DFT results

With r²SCAN+rVV10, we obtain for KCuSeBr$_6$ [C2] a V$_{zz}$(K) of 0.95 ×10²¹ V/m², an asymmetry parameter η of the K EFG tensor of 0.62, a K quadrupolar coupling constant C$_Q$ (absolute value) of 1.39 MHz, a max. NQR freq. (K) of 0.737 MHz, a V$_{zz}$(Cu) of 3.36 ×10²¹ V/m² and an asymmetry parameter η of the Cu EFG tensor of 0.40.